Relaxed structures from a DFT study of Sc at the coincidence interface of Cu(111) with Al-terminated α-Al2O3(0001)

They can include metastable forms and reference structures, such as a clean host or a free molecule. Learned potentials proposed many of the starting structures, and made any amorphous part.

A periodic cell (Al32Cu95O48Sc), relaxed in r2SCAN with the first 29 atoms held:
176
Lattice="8.8491 2.1896 0 -6.3208 6.5688 0 0 0 25.072" pbc="T T T"
O 0.329 1.472 20.946
O -5.209 5.547 20.946
O 1.09 8.306 20.946
O -2.054 2.278 20.986
O 4.766 2.576 20.965
O 2.378 3.343 20.965
O -0.176 3.919 20.971
O -2.837 4.761 20.971
O 4.236 5.027 20.965
O 1.584 5.838 20.986
O -0.777 6.645 20.971
O -3.319 7.209 20.986
Al 1.89 1.812 21.514
Al 6.335 2.918 21.514
Al -1.263 5.108 21.515
Al 3.155 6.215 21.514
Cu -2.489 2.88 23.58
Cu 0.013 2.957 23.582
Cu -3.765 5.079 23.582
Cu 1.279 5.161 23.58
Cu -2.58 7.284 23.58
Cu -0.038 7.289 23.582
Cu 2.517 2.939 23.73
Cu 5.046 2.898 23.73
Cu 3.817 5.109 23.73
Cu 1.235 0.764 23.788
Cu 7.571 2.875 23.788
Cu 2.574 7.307 23.788
Cu -1.263 5.108 23.91
Cu -1.235 2.199 0.632
Cu 3.79 2.162 0.64
Cu 2.545 4.378 0.646
Cu 5.084 4.351 0.642
Cu -3.764 6.523 0.626
Cu 1.248 6.55 0.634
Cu 6.327 2.146 0.672
Cu 1.261 2.191 0.675
Cu -2.545 4.32 0.667
Cu 0.062 4.356 0.665
Cu -1.267 6.596 0.673
Cu 3.83 6.557 0.67
Cu 2.54 8.742 0.715
Cu 0.021 1.432 2.716
Cu 2.545 1.413 2.681
Cu 5.073 1.433 2.713
Cu -1.234 3.623 2.69
Cu 1.3 3.618 2.711
Cu 3.817 3.608 2.681
Cu 6.354 3.613 2.685
Cu -5.03 5.799 2.708
Cu -2.504 5.795 2.688
Cu 0.017 5.807 2.697
Cu 2.547 5.812 2.686
Cu 5.074 5.789 2.706
Cu 1.28 7.991 2.717
Cu 1.295 0.672 4.748
Cu -2.484 2.872 4.733
Cu 0.029 2.875 4.747
Cu 2.563 2.863 4.734
Cu 5.093 2.866 4.742
Cu 3.823 5.044 4.729
Cu -3.761 5.053 4.739
Cu 1.295 5.067 4.747
Cu -2.501 7.239 4.737
Cu 7.616 2.875 4.764
Cu -1.232 5.064 4.75
Cu 0.032 7.248 4.76
Cu 2.554 7.245 4.754
Cu -1.226 2.132 6.824
Cu 1.3 2.118 6.772
Cu 3.824 2.113 6.773
Cu 6.363 2.127 6.818
Cu -2.486 4.326 6.787
Cu 0.029 4.319 6.79
Cu 2.568 4.316 6.776
Cu 5.129 4.306 6.76
Cu -3.753 6.492 6.799
Cu -1.221 6.51 6.803
Cu 1.3 6.502 6.834
Cu 3.827 6.474 6.762
Cu 2.562 8.683 6.798
Cu 3.894 3.59 8.742
Cu 0.049 1.357 8.825
Cu 2.56 1.367 8.842
Cu 5.068 1.4 8.834
Cu 1.308 3.589 8.779
Cu -5.029 5.687 8.782
Cu 5.129 5.727 8.779
Cu -1.244 3.583 8.87
Cu 6.402 3.553 8.936
Cu 0.039 5.722 8.873
Cu 2.556 5.746 8.895
Cu -2.447 5.786 8.865
Cu 1.317 7.958 8.891
Cu 2.664 2.971 10.69
Cu -3.712 4.925 10.736
Cu 1.286 0.462 10.795
Cu 0.138 2.832 10.771
Cu 3.897 5.065 10.835
Cu -0.062 7.209 10.768
Cu 5.112 2.799 10.948
Cu -2.499 2.814 11.026
Cu -1.213 4.98 11.032
Cu 2.537 7.184 11.023
Cu 7.683 2.797 11.112
Cu 1.313 5.004 11.123
Cu -2.51 7.214 11.076
Sc 1.869 1.878 12.778
Cu -0.918 2.428 12.788
Cu 3.83 3.741 12.768
Cu -3.732 5.874 12.794
Cu 0.846 6.864 12.796
Al -3.17 3.301 13.628
Al 1.26 4.515 13.636
Al -1.795 7.596 13.579
Al 2.411 8.719 13.589
O 1.48 0.428 14.261
O 3.324 2.196 14.259
O 0.853 2.897 14.266
O -4.226 4.502 14.327
O -0.308 8.013 14.329
O -1.055 1.187 14.405
O -1.615 3.614 14.375
O 5.179 3.978 14.356
O 2.819 4.709 14.382
O 0.172 5.587 14.401
O -2.394 6.177 14.403
O 2.045 7.243 14.398
Al 6.301 2.921 15.305
Al -1.272 5.11 15.326
Al 3.174 6.215 15.314
Al 1.892 1.836 15.425
Al -0.675 2.558 15.646
Al 3.8 3.687 15.633
Al -3.77 5.824 15.64
Al 0.624 6.94 15.651
O 4.917 2.572 16.525
O -0.271 4.079 16.544
O 3.56 7.594 16.53
O 2.866 0.798 16.557
O 0.507 1.507 16.555
O 7.289 1.906 16.561
O 2.304 3.196 16.553
O 6.691 4.279 16.565
O -2.637 4.765 16.568
O 4.148 5.203 16.558
O 1.791 5.872 16.567
O -0.874 6.471 16.574
Al 4.425 1.097 17.478
Al 8.841 2.191 17.468
Al -3.162 3.288 17.49
Al 1.263 4.391 17.479
Al 6.319 2.923 17.921
Al -1.266 5.114 17.93
Al 3.159 6.204 17.924
Al 1.894 1.829 17.97
O -0.974 1.044 18.759
O 3.454 2.134 18.77
O 0.847 3.025 18.765
O -1.776 3.612 18.773
O 5.274 4.113 18.77
O -4.135 4.326 18.764
O 2.649 4.702 18.77
O 0.29 5.416 18.772
O -2.312 6.307 18.772
O -4.936 6.891 18.761
O 2.115 7.398 18.757
O -0.514 7.991 18.762
Al -0.638 2.555 19.818
Al 3.794 3.652 19.828
Al -3.79 5.84 19.819
Al 0.634 6.932 19.814
Al 8.848 2.189 20.036
Al 4.434 1.1 20.053
Al 1.266 4.372 20.053
Al 5.681 5.477 20.053

A slab (Al32Cu94O48Sc), relaxed in r2SCAN with the first 29 atoms held:
175
Lattice="8.8491 2.1896 0 -6.3208 6.5688 0 0 0 36.88" pbc="T T F"
O 0.33 1.472 13.375
O -2.054 2.278 13.415
O 4.767 2.576 13.393
O 2.378 3.343 13.393
O -0.175 3.919 13.4
O -2.837 4.761 13.4
O 4.237 5.027 13.393
O -5.208 5.547 13.375
O 1.584 5.838 13.415
O -0.777 6.645 13.4
O -3.318 7.209 13.415
O 1.09 8.306 13.375
Al 1.89 1.812 13.943
Al 6.336 2.918 13.943
Al -1.263 5.108 13.944
Al 3.155 6.215 13.943
Cu -2.489 2.88 16.008
Cu 0.013 2.957 16.011
Cu -3.764 5.079 16.011
Cu 1.28 5.161 16.008
Cu -2.579 7.284 16.008
Cu -0.038 7.289 16.011
Cu 1.235 0.764 16.216
Cu 2.517 2.939 16.158
Cu 5.047 2.898 16.158
Cu 7.571 2.875 16.216
Cu 3.818 5.109 16.158
Cu 2.575 7.307 16.216
Cu -1.263 5.108 16.338
Al -3.159 3.283 6.5
Al 1.266 4.379 6.5
Al -6.319 6.568 6.5
Al -1.895 7.663 6.5
O -1.108 1.204 6.766
O 3.316 2.299 6.766
O 0.777 2.815 6.766
O -1.56 3.643 6.767
O 5.201 3.909 6.766
O -4.268 4.488 6.766
O 2.864 4.737 6.766
O 0.156 5.583 6.767
O -2.383 6.099 6.767
O -4.721 6.927 6.766
O 2.041 7.194 6.766
O -0.297 8.021 6.766
Al 1.898 1.824 7.718
Al 6.322 2.918 7.718
Al -1.263 5.108 7.72
Al 3.162 6.203 7.718
Al -0.631 2.554 7.954
Al 3.794 3.648 7.954
Al -3.791 5.838 7.954
Al 0.633 6.933 7.954
O 2.886 0.793 8.974
O 0.511 1.485 8.972
O 7.309 1.888 8.972
O 4.935 2.58 8.975
O 2.298 3.195 8.975
O -0.276 4.077 8.976
O 6.721 4.29 8.974
O -2.649 4.77 8.976
O 4.149 5.171 8.975
O 1.775 5.863 8.974
O -0.863 6.478 8.976
O 3.561 7.573 8.972
Al -3.159 3.284 9.879
Al 1.265 4.378 9.879
Al -6.319 6.568 9.873
Al -1.894 7.663 9.879
Al 1.899 1.825 10.303
Al 6.321 2.919 10.303
Al -1.263 5.108 10.305
Al 3.162 6.201 10.303
O -0.982 1.035 11.194
O 3.445 2.126 11.203
O 0.86 3.013 11.196
O -1.775 3.619 11.204
O 5.287 4.108 11.203
O -4.139 4.317 11.196
O 2.65 4.712 11.203
O 0.284 5.409 11.204
O -2.297 6.297 11.204
O -4.931 6.901 11.194
O 2.124 7.388 11.194
O -0.51 7.995 11.196
Al -0.633 2.554 12.204
Al 3.794 3.648 12.213
Al -3.79 5.84 12.204
Al 0.634 6.931 12.204
Al -6.319 6.568 12.437
Al 4.433 1.099 12.451
Al 1.267 4.37 12.451
Al 5.683 5.476 12.451
Cu -1.25 2.209 18.145
Cu -3.775 6.537 18.142
Cu 1.236 6.561 18.141
Cu 1.249 2.201 18.182
Cu 3.777 2.178 18.159
Cu 6.315 2.161 18.185
Cu -2.558 4.336 18.185
Cu 0.047 4.365 18.183
Cu 2.532 4.39 18.159
Cu 5.072 4.362 18.16
Cu -1.281 6.607 18.186
Cu 3.817 6.568 18.185
Cu 2.53 8.752 18.234
Cu 2.519 1.436 20.213
Cu -0.001 1.452 20.243
Cu 5.046 1.457 20.244
Cu -1.262 3.639 20.224
Cu 1.276 3.635 20.237
Cu 3.792 3.636 20.22
Cu 6.328 3.634 20.218
Cu -5.048 5.819 20.246
Cu -2.528 5.819 20.226
Cu -0.009 5.825 20.222
Cu 2.523 5.834 20.212
Cu 5.052 5.815 20.247
Cu 1.256 8.007 20.242
Cu 1.26 0.704 22.303
Cu -2.529 2.9 22.296
Cu -0.003 2.902 22.288
Cu 2.526 2.896 22.288
Cu 5.051 2.906 22.298
Cu 7.582 2.898 22.297
Cu -3.788 5.088 22.312
Cu -1.272 5.089 22.299
Cu 1.26 5.094 22.281
Cu 3.785 5.091 22.291
Cu -2.544 7.279 22.291
Cu -0.013 7.278 22.292
Cu 2.526 7.278 22.299
Cu 1.257 2.155 24.349
Cu -0.012 4.355 24.34
Cu 2.521 4.356 24.342
Cu 1.255 6.549 24.346
Cu -1.261 2.164 24.354
Cu 3.777 2.165 24.361
Cu 6.311 2.16 24.355
Cu -2.533 4.352 24.389
Cu 5.05 4.358 24.36
Cu -3.8 6.544 24.392
Cu 3.794 6.544 24.365
Cu -1.295 6.554 24.353
Cu 2.521 8.732 24.373
Cu -0.004 1.431 26.442
Cu 5.026 1.427 26.44
Cu -1.257 3.6 26.432
Cu 1.237 3.607 26.365
Cu 3.778 3.624 26.407
Cu 6.342 3.62 26.393
Cu -5.068 5.794 26.439
Cu -0.048 5.826 26.353
Cu 2.532 5.813 26.4
Cu 5.048 5.78 26.449
Cu 1.267 8 26.424
Cu 2.529 1.421 26.469
Cu -2.549 5.818 26.483
Cu 1.18 5.139 28.308
Cu 2.472 2.963 28.401
Cu 5.094 2.983 28.378
Cu 0.043 7.242 28.428
Cu 1.189 0.611 28.48
Cu -2.509 2.906 28.502
Cu 7.578 2.882 28.528
Cu -3.828 5 28.481
Cu -1.247 5.017 28.461
Cu 2.523 7.229 28.538
Cu 0.012 2.86 28.579
Cu 3.742 5.067 28.598
Sc -2.526 7.275 29.1
Cu 6.059 2.064 30.327
Cu 1.923 4.399 30.336
Cu 1.608 1.997 30.39
Cu 3.872 3.062 30.451

A slab (Al32Cu94O48Sc), relaxed in r2SCAN with the first 29 atoms held:
175
Lattice="8.8491 2.1896 0 -6.3208 6.5688 0 0 0 36.88" pbc="T T F"
O 0.33 1.472 13.375
O -2.054 2.278 13.415
O 4.767 2.576 13.393
O 2.378 3.343 13.393
O -0.175 3.919 13.4
O -2.837 4.761 13.4
O 4.237 5.027 13.393
O -5.208 5.547 13.375
O 1.584 5.838 13.415
O -0.777 6.645 13.4
O -3.318 7.209 13.415
O 1.09 8.306 13.375
Al 1.89 1.812 13.943
Al 6.336 2.918 13.943
Al -1.263 5.108 13.944
Al 3.155 6.215 13.943
Cu -2.489 2.88 16.008
Cu 0.013 2.957 16.011
Cu -3.764 5.079 16.011
Cu 1.28 5.161 16.008
Cu -2.579 7.284 16.008
Cu -0.038 7.289 16.011
Cu 1.235 0.764 16.216
Cu 2.517 2.939 16.158
Cu 5.047 2.898 16.158
Cu 7.571 2.875 16.216
Cu 3.818 5.109 16.158
Cu 2.575 7.307 16.216
Cu -1.263 5.108 16.338
Al -3.159 3.283 6.5
Al 1.266 4.379 6.5
Al -6.319 6.568 6.5
Al -1.895 7.663 6.5
O -1.109 1.205 6.766
O 3.316 2.3 6.767
O 0.777 2.815 6.767
O -1.56 3.643 6.768
O 5.201 3.909 6.767
O -4.268 4.489 6.767
O 2.864 4.737 6.767
O 0.156 5.583 6.768
O -2.384 6.099 6.768
O -4.72 6.927 6.766
O 2.041 7.194 6.766
O -0.297 8.021 6.767
Al 1.898 1.824 7.718
Al 6.322 2.919 7.718
Al -1.263 5.108 7.72
Al 3.162 6.203 7.718
Al -0.631 2.554 7.954
Al 3.794 3.648 7.955
Al -3.791 5.838 7.955
Al 0.633 6.933 7.954
O 2.886 0.793 8.975
O 0.512 1.485 8.972
O 7.309 1.888 8.972
O 4.935 2.58 8.975
O 2.298 3.194 8.975
O -0.276 4.077 8.976
O 6.721 4.29 8.974
O -2.649 4.77 8.976
O 4.149 5.171 8.975
O 1.775 5.863 8.975
O -0.863 6.478 8.976
O 3.561 7.573 8.972
Al -3.159 3.284 9.879
Al 1.265 4.378 9.879
Al -6.32 6.568 9.873
Al -1.894 7.663 9.879
Al 1.899 1.825 10.304
Al 6.32 2.919 10.303
Al -1.263 5.108 10.306
Al 3.163 6.201 10.303
O -0.982 1.035 11.194
O 3.445 2.126 11.204
O 0.86 3.013 11.196
O -1.775 3.619 11.205
O 5.287 4.108 11.203
O -4.139 4.317 11.196
O 2.65 4.712 11.203
O 0.284 5.409 11.205
O -2.297 6.297 11.205
O -4.931 6.901 11.194
O 2.124 7.388 11.194
O -0.51 7.995 11.196
Al -0.633 2.554 12.204
Al 3.794 3.649 12.213
Al -3.79 5.84 12.205
Al 0.634 6.931 12.205
Al -6.319 6.568 12.437
Al 4.433 1.099 12.451
Al 1.266 4.37 12.451
Al 5.683 5.476 12.451
Cu -1.248 2.209 18.143
Cu -3.776 6.537 18.143
Cu 1.237 6.56 18.142
Cu 1.248 2.2 18.185
Cu 3.776 2.176 18.158
Cu 6.316 2.16 18.184
Cu -2.558 4.335 18.183
Cu 0.048 4.365 18.183
Cu 2.533 4.391 18.159
Cu 5.071 4.361 18.161
Cu -1.281 6.607 18.184
Cu 3.816 6.569 18.186
Cu 2.53 8.752 18.236
Cu 2.52 1.436 20.216
Cu -0.001 1.452 20.249
Cu 5.045 1.454 20.239
Cu -1.26 3.638 20.221
Cu 1.276 3.636 20.239
Cu 3.791 3.635 20.22
Cu 6.333 3.632 20.214
Cu -2.529 5.817 20.224
Cu -0.009 5.826 20.221
Cu 2.523 5.835 20.216
Cu 5.05 5.814 20.242
Cu 1.257 8.007 20.244
Cu -5.049 5.821 20.251
Cu 1.26 0.708 22.315
Cu -2.525 2.896 22.283
Cu 0.001 2.904 22.296
Cu 2.525 2.897 22.291
Cu 5.055 2.903 22.284
Cu 7.585 2.895 22.305
Cu -3.793 5.086 22.306
Cu -1.269 5.087 22.294
Cu 1.258 5.096 22.284
Cu 3.783 5.093 22.289
Cu -2.542 7.273 22.289
Cu -0.013 7.274 22.292
Cu 2.524 7.28 22.31
Cu 3.781 2.161 24.341
Cu 6.313 2.161 24.346
Cu 2.518 4.361 24.342
Cu 5.051 4.357 24.334
Cu -1.256 2.161 24.358
Cu 1.257 2.16 24.37
Cu -2.534 4.345 24.359
Cu -0.008 4.358 24.353
Cu -3.808 6.538 24.39
Cu -1.284 6.539 24.355
Cu 1.249 6.549 24.36
Cu 3.786 6.551 24.373
Cu 2.529 8.733 24.401
Cu 5.048 1.425 26.39
Cu -1.275 3.611 26.413
Cu 1.253 3.626 26.392
Cu 3.784 3.623 26.377
Cu 6.323 3.619 26.381
Cu -2.545 5.79 26.422
Cu -0.022 5.812 26.422
Cu 2.51 5.814 26.408
Cu 5.049 5.793 26.409
Cu 1.252 7.998 26.431
Cu 0.021 1.424 26.486
Cu 2.512 1.411 26.454
Cu -5.071 5.811 26.524
Cu 2.481 2.914 28.395
Cu 5.047 2.886 28.376
Cu 3.774 5.146 28.446
Cu -2.499 2.866 28.488
Cu -0.034 2.939 28.473
Cu 7.581 2.878 28.47
Cu -3.753 5.013 28.501
Cu -1.282 5.072 28.482
Cu 1.209 5.075 28.469
Cu -2.482 7.208 28.459
Cu 0.007 7.235 28.496
Cu 2.473 7.222 28.537
Sc 1.289 0.703 29.14
Cu 3.775 2.168 30.321
Cu 6.256 2.233 30.344
Cu 2.518 4.26 30.336
Cu 4.969 4.304 30.37

A slab (Al32Cu94O48Sc), relaxed in r2SCAN with the first 29 atoms held:
175
Lattice="8.8491 2.1896 0 -6.3208 6.5688 0 0 0 36.88" pbc="T T F"
O 0.33 1.472 13.375
O -2.054 2.278 13.415
O 4.767 2.576 13.393
O 2.378 3.343 13.393
O -0.175 3.919 13.4
O -2.837 4.761 13.4
O 4.237 5.027 13.393
O -5.208 5.547 13.375
O 1.584 5.838 13.415
O -0.777 6.645 13.4
O -3.318 7.209 13.415
O 1.09 8.306 13.375
Al 1.89 1.812 13.943
Al 6.336 2.918 13.943
Al -1.263 5.108 13.944
Al 3.155 6.215 13.943
Cu -2.489 2.88 16.008
Cu 0.013 2.957 16.011
Cu -3.764 5.079 16.011
Cu 1.28 5.161 16.008
Cu -2.579 7.284 16.008
Cu -0.038 7.289 16.011
Cu 1.235 0.764 16.216
Cu 2.517 2.939 16.158
Cu 5.047 2.898 16.158
Cu 7.571 2.875 16.216
Cu 3.818 5.109 16.158
Cu 2.575 7.307 16.216
Cu -1.263 5.108 16.338
Al -3.159 3.283 6.5
Al 1.266 4.379 6.501
Al -6.319 6.568 6.501
Al -1.895 7.663 6.501
O -1.109 1.205 6.766
O 3.316 2.3 6.767
O 0.777 2.815 6.767
O -1.56 3.643 6.768
O 5.201 3.91 6.767
O -4.268 4.488 6.767
O 2.864 4.737 6.766
O 0.155 5.583 6.768
O -2.383 6.099 6.768
O -4.72 6.927 6.766
O 2.041 7.194 6.766
O -0.297 8.021 6.767
Al 1.898 1.824 7.718
Al 6.322 2.919 7.718
Al -1.263 5.108 7.72
Al 3.162 6.203 7.718
Al -0.631 2.554 7.954
Al 3.794 3.649 7.955
Al -3.791 5.838 7.955
Al 0.633 6.933 7.955
O 2.886 0.793 8.974
O 0.512 1.485 8.972
O 7.309 1.888 8.972
O 4.935 2.58 8.975
O 2.298 3.195 8.975
O -0.276 4.077 8.976
O 6.721 4.29 8.974
O -2.649 4.77 8.976
O 4.149 5.171 8.975
O 1.775 5.863 8.974
O -0.863 6.478 8.976
O 3.561 7.573 8.972
Al -3.159 3.284 9.879
Al 1.265 4.378 9.879
Al -6.319 6.568 9.873
Al -1.894 7.663 9.879
Al 1.899 1.825 10.303
Al 6.321 2.919 10.303
Al -1.263 5.108 10.306
Al 3.162 6.201 10.303
O -0.982 1.035 11.194
O 3.445 2.126 11.204
O 0.86 3.013 11.196
O -1.775 3.618 11.204
O 5.287 4.108 11.203
O -4.139 4.317 11.196
O 2.65 4.712 11.203
O 0.284 5.409 11.204
O -2.297 6.297 11.204
O -4.931 6.902 11.194
O 2.124 7.389 11.194
O -0.51 7.995 11.196
Al -0.633 2.554 12.204
Al 3.794 3.649 12.213
Al -3.79 5.84 12.204
Al 0.634 6.931 12.204
Al -6.319 6.568 12.437
Al 4.433 1.099 12.451
Al 1.266 4.37 12.451
Al 5.683 5.476 12.451
Cu -1.25 2.211 18.145
Cu -3.776 6.538 18.141
Cu 1.236 6.563 18.142
Cu 1.248 2.202 18.182
Cu 3.777 2.178 18.159
Cu 6.316 2.163 18.186
Cu -2.557 4.338 18.185
Cu 0.047 4.367 18.184
Cu 2.532 4.392 18.157
Cu 5.072 4.362 18.159
Cu -1.28 6.609 18.184
Cu 3.817 6.57 18.183
Cu 2.529 8.754 18.235
Cu 2.519 1.438 20.211
Cu -0.002 1.456 20.247
Cu 5.048 1.459 20.244
Cu -1.26 3.642 20.225
Cu 1.276 3.638 20.239
Cu 3.793 3.636 20.218
Cu 6.33 3.636 20.221
Cu -5.049 5.823 20.243
Cu -2.526 5.823 20.223
Cu -0.007 5.831 20.223
Cu 2.525 5.836 20.213
Cu 5.052 5.814 20.239
Cu 1.257 8.012 20.248
Cu 1.257 0.71 22.303
Cu -2.526 2.902 22.294
Cu -0.004 2.91 22.296
Cu 2.527 2.897 22.285
Cu 5.055 2.908 22.3
Cu 7.581 2.904 22.311
Cu -3.789 5.087 22.29
Cu -1.266 5.096 22.297
Cu 1.261 5.101 22.282
Cu 3.787 5.09 22.287
Cu -2.542 7.282 22.285
Cu -0.01 7.284 22.301
Cu 2.526 7.283 22.301
Cu 1.253 2.163 24.35
Cu 2.521 4.355 24.336
Cu 3.796 6.546 24.347
Cu -1.265 2.174 24.374
Cu 3.784 2.167 24.355
Cu 6.314 2.169 24.378
Cu -2.522 4.36 24.365
Cu -0.005 4.367 24.353
Cu 5.056 4.359 24.356
Cu -3.804 6.534 24.358
Cu -1.293 6.56 24.357
Cu 1.254 6.56 24.358
Cu 2.517 8.735 24.386
Cu -0.009 1.44 26.446
Cu 2.514 1.412 26.392
Cu 5.036 1.438 26.441
Cu -1.248 3.632 26.448
Cu 1.251 3.612 26.384
Cu 3.787 3.622 26.403
Cu 6.327 3.628 26.434
Cu -5.07 5.783 26.432
Cu -2.549 5.811 26.45
Cu -0.041 5.841 26.376
Cu 2.524 5.817 26.371
Cu 5.069 5.81 26.401
Cu 1.251 8.007 26.471
Cu 1.206 5.121 28.344
Cu 1.234 0.624 28.436
Cu 2.5 2.878 28.404
Cu 3.78 5.117 28.425
Cu -2.501 2.914 28.477
Cu 5.105 2.875 28.47
Cu 7.603 2.903 28.547
Cu -3.796 5.051 28.518
Cu -1.27 5.098 28.497
Cu 2.498 7.237 28.537
Cu -2.557 7.253 28.523
Cu -0.022 7.269 28.527
Cu 0.001 2.915 28.587
Cu 1.414 1.98 30.383
Cu 3.791 2.32 30.428
Cu 4.999 4.392 30.362
Sc 2.282 4.529 30.526
